DFT results

TaSiTe [P4/nmm]
functional: LDA
density of states within about 0.4 eV of the Fermi level: 0.435 states/eV per atom